Computed values

a 2-atom Ti cluster on θ-TaN(0001), with a full layer of NH in the places of the next N, lowest form found, including any reaction with the surface
functional: DFT-PBEsol
remark: the same calculation in r2SCAN+rVV10 missed its lab check; it reacts with the surface, and a lower structure may well be missing; an idealized termination
binding energy per atom relative to isolated adatoms (positive = bound): -0.13 eV
excess energy per atom relative to the bulk metal: -1.20 eV
average binding energy per atom of the supported cluster, free-atom reference (positive = bound): 7.02 eV

a 4-atom Al cluster on α-cristobalite SiO2(101) with 4.9 F per nm², lowest form found, unreacted with the surface
functional: HSE06+D3(BJ)//r2SCAN+rVV10
remark: the same calculation in r2SCAN+rVV10 missed its lab check; rests on an intact structure that is metastable against reacting with the surface
binding energy per atom relative to isolated adatoms (positive = bound): 1.30 eV
average binding energy per atom of the supported cluster, free-atom reference (positive = bound): 1.66 eV
dissociation energy into adsorbed 2-atom and 2-atom clusters: 2.47 eV

Ti_2 cluster on Si(111):H with each top-layer Si atom bonded to one H, putative ground state, reactive adsorption included
functional: DFT-PBEsol
remark: the same calculation in r2SCAN+rVV10 missed its lab check; it reacts with the surface, and a lower structure may well be missing
binding energy per atom relative to isolated adatoms (positive = bound): 0.97 eV
excess energy per atom relative to the bulk metal: 1.33 eV
average binding energy per atom of the supported cluster, free-atom reference (positive = bound): 4.49 eV

Au_3 on TiN(111) with the next N plane completely substituted by NH groups, most stable configuration found, no reaction with the surface
functional: RPBE
remark: the same calculation in r2SCAN+rVV10 missed its lab check; an idealized termination
binding energy per atom relative to isolated adatoms (positive = bound): 0.49 eV
single-atom removal energy, referenced to an isolated adatom on the surface: 1.08 eV
excess energy per atom relative to the bulk metal: 0.83 eV
average binding energy per atom of the supported cluster, free-atom reference (positive = bound): 1.62 eV